Relaxed structures from a DFT study of an O vacancy near the interface of Si2N2O on Si(001)

They can include metastable forms and reference structures, such as a clean host or a free molecule. Learned potentials proposed many of the starting structures, and made any amorphous part.

A periodic cell (H16N100O49Si322), relaxed in HSE06:
487
Lattice="11.5491 11.5491 0 -11.5491 11.5491 0 -0.0578 0.2343 28.0609" pbc="T T T"
N -0.206 0.225 0.15
O -4.225 7.498 0.096
O 7.318 7.488 0.074
N -0.212 11.773 0.174
N -8.021 14.825 0.336
N 3.513 14.855 0.374
Si -2.035 3.922 0.712
Si -5.003 11.499 0.682
Si 6.549 11.495 0.669
Si 5.864 7.624 0.847
Si -2.031 15.476 0.752
Si -5.688 7.634 0.861
Si 1.362 7.718 0.873
Si -10.149 11.848 0.875
Si 1.394 11.857 0.9
Si -6.442 15.233 0.937
Si 5.104 15.23 0.949
Si 1.352 19.282 0.919
Si -1.074 7.799 1.005
Si 9.716 11.65 0.969
Si -1.831 11.651 0.998
Si -1.079 19.349 1.018
Si 2.107 3.983 1.123
Si 2.091 15.549 1.151
Si -9.653 9.782 2.038
Si 1.9 9.77 2.021
Si -1.926 5.865 2.092
Si -5.594 9.647 2.095
Si 5.958 9.642 2.084
Si 5.827 13.348 2.127
Si -5.721 13.356 2.124
Si -1.924 17.421 2.117
Si -2.001 2.063 2.237
Si 5.581 5.709 2.193
Si 5.581 17.259 2.194
Si 1.929 5.95 2.348
Si -1.785 9.672 2.259
Si -2.003 13.613 2.265
Si -1.788 21.231 2.253
Si 1.691 2.055 2.397
Si 1.685 13.613 2.42
Si 1.921 17.507 2.38
Si 3.899 9.75 3.371
Si -7.652 9.754 3.381
Si -3.908 5.81 3.452
Si -7.732 13.46 3.49
Si 3.817 13.456 3.496
Si -3.911 17.36 3.461
Si -0.065 5.761 3.594
Si -3.764 9.615 3.566
Si 7.783 9.616 3.561
Si 0.104 9.731 3.614
Si -3.908 13.537 3.602
Si 7.648 13.539 3.591
Si -0.07 17.315 3.62
Si 0.095 21.29 3.619
Si -0.171 2.035 3.732
Si 3.822 5.926 3.692
Si 3.827 17.473 3.702
Si -0.172 13.582 3.756
Si -3.87 3.934 4.902
Si -3.864 7.702 4.914
Si -0.008 7.753 4.915
Si -7.681 7.894 4.921
Si 3.865 7.895 4.915
Si -7.716 11.588 4.891
Si -3.845 11.575 4.914
Si 3.831 11.582 4.889
Si 7.706 11.578 4.907
Si -7.713 15.427 4.87
Si 3.84 15.423 4.876
Si -3.874 15.484 4.909
Si -3.866 19.256 4.916
Si -0.011 19.311 4.925
Si -0.028 0.072 5.011
Si -0.062 3.936 5.047
Si -0.026 11.61 5.015
Si -0.064 15.486 5.064
Si -1.997 3.931 6.337
Si 1.935 3.891 6.274
Si -1.94 7.743 6.295
Si -5.777 7.798 6.304
Si 1.927 7.782 6.276
Si 5.769 7.802 6.301
Si -9.62 11.619 6.301
Si -5.786 11.605 6.261
Si -1.962 11.586 6.336
Si 1.932 11.613 6.303
Si 5.764 11.606 6.255
Si 9.586 11.593 6.333
Si 1.938 15.437 6.281
Si -5.804 15.484 6.254
Si -2.001 15.478 6.347
Si 5.751 15.479 6.255
Si -1.943 19.296 6.3
Si 1.927 19.333 6.279
Si 1.943 5.824 7.617
Si 5.738 5.842 7.642
Si -5.785 13.556 7.612
Si 5.767 13.553 7.615
Si 1.944 17.373 7.618
Si 5.742 17.386 7.642
Si -1.955 5.836 7.691
Si -9.647 9.697 7.662
Si -5.781 9.718 7.671
Si -1.967 9.668 7.687
Si 1.902 9.693 7.664
Si 5.766 9.722 7.668
Si 9.582 9.675 7.686
Si -9.622 13.545 7.657
Si -1.961 13.535 7.673
Si 1.929 13.539 7.661
Si 9.587 13.541 7.67
Si -1.959 17.387 7.694
Si -0.013 2.003 9.001
Si -3.891 5.828 9.032
Si 0.015 5.798 8.988
Si 3.826 5.82 9.02
Si -7.716 9.714 9.024
Si -0.018 9.687 9.027
Si 3.834 9.712 9.027
Si -0.012 13.543 9.006
Si -7.697 13.574 8.997
Si -3.889 13.553 9.015
Si 3.854 13.567 9.001
Si 7.663 13.551 9.021
Si 0.014 17.346 8.985
Si -3.895 17.385 9.031
Si 3.829 17.363 9.018
Si -0.017 21.239 9.025
Si -3.883 9.711 9.061
Si 7.664 9.722 9.056
Si 0.01 7.72 10.329
Si 3.829 7.755 10.344
Si 0.007 19.268 10.325
Si 3.829 19.301 10.335
Si -0.014 0.095 10.365
Si -0.001 3.9 10.41
Si -3.892 7.754 10.371
Si 7.653 7.768 10.363
Si -0.011 11.636 10.376
Si -7.709 11.677 10.367
Si -3.889 11.664 10.407
Si 3.844 11.671 10.375
Si 7.666 11.665 10.418
Si -0.002 15.446 10.403
Si 7.67 15.448 10.422
Si -7.73 15.457 10.422
Si -3.886 15.452 10.415
Si 3.822 15.451 10.422
Si -1.929 19.28 11.644
Si -5.825 7.722 11.71
Si -1.921 7.714 11.654
Si 5.731 7.731 11.712
Si 1.917 7.762 11.706
Si -9.632 11.719 11.72
Si -1.938 11.657 11.727
Si 1.923 11.7 11.736
Si 9.623 11.659 11.734
Si 1.919 19.306 11.695
Si -1.93 3.889 11.779
Si 1.9 3.908 11.827
Si -5.82 11.677 11.773
Si 5.733 11.67 11.784
Si -5.814 15.438 11.794
Si -1.937 15.447 11.764
Si 1.898 15.444 11.82
Si 5.739 15.428 11.796
Si -9.636 9.746 12.946
Si -1.922 9.655 12.942
Si -5.852 9.675 12.986
Si 1.923 9.735 12.982
Si 5.705 9.672 13.007
Si -1.903 21.212 12.953
Si -1.95 5.847 13.092
Si 1.926 5.883 13.134
Si -5.795 17.374 13.118
Si -1.978 17.41 13.068
Si 1.92 17.419 13.119
Si 5.751 17.364 13.119
Si -1.885 1.979 13.198
Si -1.901 13.536 13.176
Si -9.664 13.548 13.264
Si 1.892 13.538 13.266
Si -5.833 13.563 13.252
Si 5.726 13.557 13.259
Si -3.879 9.538 14.197
Si 7.692 9.545 14.206
Si -7.777 9.694 14.334
Si -0.007 9.839 14.276
Si 0.022 21.392 14.285
Si -0.033 5.969 14.444
Si 3.794 9.661 14.379
Si -0.059 17.548 14.393
Si -3.868 5.779 14.475
Si 3.863 5.841 14.513
Si -3.826 13.5 14.526
Si 7.733 13.485 14.539
Si -3.875 17.334 14.484
Si 3.851 17.349 14.509
Si -0.022 2.045 14.714
Si -7.765 13.545 14.701
Si 3.795 13.518 14.709
Si -0.041 13.59 14.681
Si -3.89 11.37 15.571
Si 7.667 11.358 15.604
Si -3.947 7.756 15.735
Si 7.584 7.769 15.736
Si -0.018 8.015 15.659
Si 3.774 19.353 15.723
Si -0.022 19.562 15.659
Si 3.84 7.795 15.816
Si -0.023 15.734 15.842
Si -3.732 3.893 15.909
Si 0.044 4.165 15.933
Si -7.753 11.444 15.895
Si 3.812 11.422 15.92
Si -0.125 11.508 15.944
Si -3.772 15.439 15.924
Si 3.795 4.035 16.047
Si -0.09 23.051 15.965
Si 3.796 15.542 16.075
Si -1.992 8.241 16.907
Si 5.86 10.638 16.908
Si -5.705 10.713 16.871
Si -1.986 19.777 16.91
Si 1.846 7.882 17.078
Si -5.898 8.182 17.06
Si 1.844 19.407 17.08
Si 5.711 8.109 17.229
Si -2.209 11.141 17.168
Si 1.82 11.112 17.244
Si 9.381 11.122 17.17
Si 5.883 15.215 17.217
Si -5.725 15.265 17.237
Si -1.817 4.435 17.333
Si -9.69 11.112 17.283
Si -1.841 15.956 17.317
Si 1.777 16.177 17.31
Si 1.873 4.64 17.402
N 1.609 6.327 17.987
N 1.867 9.471 17.977
N -2.463 9.607 18.046
O -2.358 12.58 17.995
O 9.297 12.558 18.009
N 1.658 17.835 18.017
N 1.916 20.988 17.997
N 9.118 9.596 18.051
N 6.073 13.739 18.244
H -1.509 3.378 18.32
N -5.608 13.801 18.323
H -1.52 14.891 18.292
O -6.235 7.263 18.424
H -3.985 18.412 18.433
Si -1.769 6.606 18.464
O 1.458 15.044 18.473
Si -1.754 18.122 18.454
O 1.83 3.458 18.577
N 1.921 12.214 18.589
N 6.277 16.233 18.618
N -5.351 16.327 18.612
Si 6.154 12.041 18.71
Si -5.462 12.075 18.707
N -9.507 12.207 18.652
N -3.286 7.165 19.087
N -3.269 18.705 19.089
Si 5.491 6.208 19.343
Si 1.699 13.751 19.408
Si 5.479 17.518 19.417
Si 8.286 8.845 19.477
Si -3.242 8.854 19.471
N -6.713 11.083 19.523
Si 8.847 13.024 19.482
Si -2.804 13.064 19.467
Si 6.618 14.802 19.494
Si -5.054 14.916 19.532
Si 1.866 2.175 19.562
N -0.532 7.09 19.639
N 4.848 11.235 19.594
N 3.934 5.898 19.683
Si 1.127 6.619 19.654
Si 1.601 9.524 19.682
Si 3.304 11.906 19.699
Si 1.091 18.056 19.674
N -0.548 18.566 19.655
Si 1.644 20.922 19.692
Si -8.248 11.71 19.768
H -3.647 6.682 19.902
O 6.819 9.421 19.927
N 7.493 12.045 19.866
N -4.136 12.058 19.868
O -4.726 9.367 19.951
O 0.023 9.737 20.029
N 3.342 13.611 19.951
N -3.437 14.608 19.967
N 8.221 14.577 19.955
N 4.085 16.677 19.998
O 0.078 21.16 20.036
N 2.009 8.005 20.347
N 2.09 19.386 20.335
O -1.535 12.76 20.431
O 10.126 12.772 20.445
N -8.201 13.273 20.412
N 2.5 10.672 20.61
N 1.384 5.352 20.7
Si -0.702 8.443 20.711
Si -6.061 9.955 20.707
Si 5.501 10.036 20.738
N -9.024 10.486 20.671
Si 4.098 14.959 20.652
Si -0.721 19.919 20.728
O -5.302 6.464 20.824
O 6.305 6.555 20.771
O 5.686 14.656 20.83
N 1.315 16.82 20.78
N 0.806 2.563 20.94
N -2.328 8.823 20.942
N 0.761 14.019 20.925
O -5.926 14.812 20.904
N -2.33 20.332 20.93
Si 3.108 5.518 21.021
Si 2.969 17.001 21.241
N -6.849 8.566 21.441
N 4.711 8.629 21.41
Si -7.364 14.306 21.427
Si -0.71 2.141 21.581
Si -4.122 11.899 21.572
Si 7.48 11.899 21.577
Si -0.765 13.624 21.57
Si 1.366 4.008 21.72
N 3.109 3.962 21.734
Si -3.189 14.835 21.673
Si 8.401 14.825 21.667
O -1.543 3.544 21.778
Si 3.058 8.125 21.756
O -1.575 15.041 21.775
Si 1.323 15.412 21.789
Si 3.044 19.648 21.807
N -5.622 11.158 21.927
N 3.04 15.407 21.878
N 6.011 11.163 21.978
H -3.905 4.437 22.114
Si -5.665 7.429 22.106
Si 5.903 7.478 22.051
O -0.063 8.218 22.191
H -3.908 15.999 22.166
O -0.056 19.706 22.194
Si -9.22 10.696 22.333
Si 2.407 10.774 22.287
N 8.702 10.988 22.325
N 3.066 6.561 22.422
N -2.944 10.985 22.365
Si -2.897 9.296 22.475
Si 8.665 9.301 22.465
N -3.605 13.33 22.49
N 8.019 13.33 22.474
N 3.042 18.102 22.514
N -4.405 8.462 22.743
N 7.142 8.511 22.728
O 1.058 11.434 22.837
O -10.534 11.46 22.801
O 3.594 11.709 22.774
N 2.569 9.241 22.971
O -8.044 11.577 22.968
N -6.696 13.65 23.037
N 2.495 20.723 23.008
N -0.832 1.476 23.198
Si -6.501 11.828 23.171
Si 5.122 11.88 23.224
N -0.851 12.958 23.189
H -5.777 14.09 23.154
N 0.788 4.325 23.343
N 5.385 6.388 23.415
Si -2.474 12.285 23.4
Si 9.12 12.285 23.384
N 5.137 13.59 23.391
H 6.002 14.108 23.388
N 0.766 15.779 23.426
N -6.188 6.378 23.471
H 6.723 8.903 23.569
Si -0.481 8.095 23.741
H -4.749 8.713 23.669
Si -0.486 19.607 23.754
Si 0.753 1.123 23.859
Si 3.765 5.994 23.888
O -3.63 6.058 23.881
N -1.841 9.159 23.913
Si 0.779 12.643 23.871
N -9.457 13.766 23.916
O -3.611 17.623 23.857
N -1.834 20.68 23.902
N -1.063 6.53 23.96
N 2.159 13.689 23.965
Si 3.752 17.517 23.991
N -1.041 18.033 23.956
Si -0.287 5.101 24.32
Si -7.844 14.173 24.301
Si 3.831 14.154 24.299
N 3.457 4.335 24.404
Si -0.262 16.628 24.409
N 3.459 15.868 24.456
Si -5.049 5.974 24.626
Si 2.17 9.334 24.624
Si -5.038 17.56 24.589
Si 1.806 3.833 24.699
H -5.002 11.111 24.694
N -5.925 11.54 24.714
Si 1.851 15.246 24.7
Si 2.128 20.868 24.671
Si -2.372 5.954 24.844
N 0.853 8.184 24.835
N 5.425 11.362 24.817
Si -2.366 17.49 24.833
H -9.896 10.652 24.883
H 1.709 10.657 24.924
N -3.059 11.597 24.934
N 8.532 11.594 24.895
N 0.816 19.73 24.884
N -1.693 4.368 25.001
N -1.701 15.904 25.036
H 5.217 10.424 25.128
N 3.218 6.806 25.33
Si -2.353 10.057 25.288
Si 9.202 10.054 25.264
O 6.527 16.039 25.265
O -5.002 16.077 25.259
O -10.997 12.27 25.419
O 0.536 12.257 25.43
N 3.192 18.367 25.39
N 0.808 5.381 25.71
O 6.415 7.176 25.73
Si 1.533 6.93 25.796
O -5.133 7.141 25.766
O -8.198 9.333 25.791
O 3.402 9.302 25.756
N 0.721 17.004 25.827
N -7.433 13.566 25.878
Si 1.498 18.498 25.871
N 4.117 13.619 25.965
O -3.486 9.208 26.103
O 8.086 9.216 26.11
Si 5.423 12.536 26.061
Si -6.074 12.573 26.068
N 6.869 13.517 26.144
N -4.659 13.568 26.181
O -2.669 18.243 26.24
N 1.653 3.181 26.335
O -2.662 6.698 26.256
O -1.158 10.512 26.291
N 9.801 13.305 26.332
O -1.14 22.052 26.267
Si -1.786 3.449 26.433
Si 8.264 12.544 26.366
Si -3.274 12.574 26.414
N -1.743 13.311 26.35
N 1.628 14.745 26.361
Si 10.979 12.033 26.527
Si -1.783 15.007 26.475
Si -3.876 7.726 26.604
Si 3.528 7.923 26.619
Si -0.569 12.038 26.553
Si -4.65 15.236 26.625
Si 6.879 15.176 26.616
Si -3.872 19.284 26.582
Si 3.51 19.51 26.656
Si -8.598 13.931 27.126
Si 0.829 4.372 27.239
Si 2.946 13.957 27.157
N 1.967 7.573 27.349
Si 0.816 15.943 27.267
N -3.166 3.894 27.363
O -6.066 11.695 27.435
N -3.163 15.466 27.403
N 1.962 19.162 27.403
O 5.458 11.681 27.458
O -5.759 15.806 27.606
O 5.805 15.769 27.623
N -0.753 4.04 27.661
O -6.872 8.023 27.737
O 4.67 7.99 27.727
H -1.55 8.173 27.658
N -0.752 15.561 27.714
H -1.542 19.699 27.666
O -9.109 12.511 27.773
O 2.421 12.535 27.804
N 8.151 11.848 28
N -3.4 11.858 28.026
